With RPBE, we obtain for iron grain-boundary diffusion along the CSL Σ5 (210)[001] symmetric tilt boundary in face-centred cubic copper (remark: the same calculation in r2SCAN missed its lab check) a Fe interstitial/interstitialcy migration energy, [001] direction of 0.66 eV.